diamond cubic Si in Fd-3m, interstitial Re, charge 0, spin 1/2, about D2 symmetry, nucleus: Si with 4 Si at 2.35 to 2.36 Å, 5.95 Å from the atom with the most spin, mean of 4 alike by DD-PBE0 on HSE06 geometries (remark: sensitive to the k-mesh) => net spin on the atom (in its Voronoi cell) 0.010 electrons
m-HfO2, Fe_Hf defect, charge -1, spin 5/2, about C1 symmetry, nucleus: Fe with 6 O at 1.96 to 2.30 Å, part of the defect and with the most spin by DD-PBE0 on HSE06 geometries => net spin on the atom (in its Voronoi cell) 4.286 electrons
HfSiO4 in I41/amd, Si on Hf's site, charge +1, spin 1/2, about C1 symmetry, nucleus: Hf with 8 O at 2.06 to 2.52 Å, 2.15 Å from the atom with the most spin by r²SCAN on HSE06 geometries (remark: a lower, rearranged state exists) => net spin on the atom (in its Voronoi cell) -0.010 electrons
4H-SiC in P63mc, Ni on Si's site, 4H polytype, charge 0, spin 1, on the hexagonal site of Si, about Cs symmetry, nucleus: Si with 4 C at 1.88 to 1.89 Å, 3.1 Å from the atom with the most spin, mean of 2 alike by DD-PBE0 on HSE06 geometries => net spin on the atom (in its Voronoi cell) 0.014 electrons